{"compound": "Ga_Si defect near the interface between amorphous SiO₂ and the amorphous InGaZnO₄ beneath it", "system": "5.7 Å from interface 2 in a-SiO₂, coordinated by 4 O", "method": "DFT-r2SCAN", "remark": "one site in one model; a metastable level in HSE06; involves a charge at which the stack's own anions bond to each other; the same calculation in HSE06 missed its lab check", "E(+1/0) − EV, with EV of amorphous InGaZnO₄ [eV]": 0.32}
{"compound": "V_Ga in the near-interface region of an amorphous Al₂O₃/amorphous InGaZnO₄ heterostructure", "system": "2.2 Å deep in a-InGaZnO₄, measured from interface 1", "method": "DFT-HSE06", "remark": "one site in one model; a metastable level; the glass itself may hold the carrier; an unsure charge correction; this method missed its lab check", "E(-1/-2) − EV, with EV of amorphous InGaZnO₄ [eV]": 2.29}